Simulation summary

LAK gives RaTe (0 0 1) (space group Fm-3m) (10.7 Å slab) an ionization potential of 4.4 eV.